| Formula | Space group | Case | Theory | Remark | Atomic volume [Å³ per atom] |
|---|---|---|---|---|---|
| TaCuZn2 | P4mm | - | r2SCAN+SOC | - | 14.2 |
| Fe3PbSn2 | P6/mmm | - | optPBE-vdW | not the ground state | 18.9 |
| KCdP | P-6m2 | - | r²SCAN | - | 28.2 |
| BaSrMgWO6 | F-43m | external pressure of 2.5 GPa | r²SCAN | - | 12.7 |
| BaBi2ZrO6 | R-3 | at 1.5 GPa | PBEsol | - | 16.8 |
| FeIr2Cd3 | P4/mmm | - | HSE06 | not the ground state | 16.7 |
| β-Al2TiO5 | Cmcm | uniaxial strain ∥ [010]: -2.4% | rigid-ion Morse (force field) | - | 10.1 |
| Al5P2As2Sb | Imm2 | - | PBEsol | - | 22.9 |
| Ge3Se4O2 | P1 | ε_biax = +1.2% in the (010) plane | LDA | - | 22.2 |
| InGaAsSb | Cc | - | HSE06 | - | 28.5 |
| YNb2Ru3 | P4/mmm | - | rev-vdW-DF2 | - | 17.1 |
| NaGaAs | C2/m | ε_biax = -1% in the (001) plane | PET-OMat-S (machine-learned potential) | - | 23.8 |
| CdTlGaSe2Te2 | C2 | - | r²SCAN | - | 32.1 |
| Ag2HgZrTe4 | I-42m | - | r²SCAN | - | 34.0 |
| WVSi2C4 | P3m1 | - | SevenNet-0 (machine-learned potential) | - | 11.2 |
| Cu2MnZrSe4 | Fmm2 | - | PBEsol | - | 22.7 |
| CaAu2Sn2 | I4/mmm | - | HSE06 | - | 24.7 |
| Ti4Fe | I4/m | - | HSE06 | - | 15.3 |
| MgInAlTe4 | I-4 | uniaxial strain ∥ [100]: +2% | PBEsol | - | 33.1 |
| MoS3 | Imma | - | HISS | - | 18.8 |
| Ti4TaCo3 | P4/mmm | uniaxial strain ∥ [110]: +1.6% | r²SCAN | - | 14.1 |
| Ta3WCo2 | Fmm2 | ε_biax = -1.5% in the (001) plane | MACE-MPA-0 (machine-learned potential) | - | 15.0 |
| Ba2MgIn3 | Cm | at 2 GPa | rev-vdW-DF2 | - | 31.5 |
| In2AlP3 | P-3m1 | ε_biax = -2% in the (0001) plane | PBEsol | - | 18.5 |
| Mg2ZnY2Mn | I4mm | - | PET-OMat-S (machine-learned potential) | - | 22.4 |
| SrSnTeO6 | P312 | - | vdW-DF2 | - | 15.7 |
| RhB | P-6m2 | - | r²SCAN | - | 10.4 |
| InGa3P2As2 | R3m | - | PBEsol | - | 22.7 |
| YRhTe | F-43m | - | PBEsol | - | 22.4 |
| Hg5S2Te3 | I-4m2 | - | LAK | - | 33.6 |
| KFeO6Cl | P312 | - | TM | - | 12.8 |
| CsInBr2 | R-3m | - | mBEEF | - | 44.3 |